Crystal & Symmetry & Case & Method & Remark & Relaxation energy (charge 0, from the geometry of charge -1) [eV] & Huang Rhys factor (charge 0, from the geometry of charge -1) & Effective phonon energy (charge 0, along the 0/-1 configuration coordinate) [meV] & Relaxation energy (charge -1, from the geometry of charge 0) [eV] & Huang Rhys factor (charge -1, from the geometry of charge 0) & Effective phonon energy (charge -1, along the 0/-1 configuration coordinate) [meV] \\
\hline
HfSiO4 & I41/amd & Al on Si's site, net spin 1 μB at charge 0 and 0 μB at charge -1 & DD-r²SCAN & the same atoms are lower as another defect; such values missed their lab check & 1.16 & 32 & 30 & 1.51 & 39 & 34 \\